Calculated properties

1. monoclinic AgCNS, Sb replacing S, 1 out of 8: rev-vdW-DF2 total magnetic moment per cell 1 μB, maximum local spin moment 0.191 μB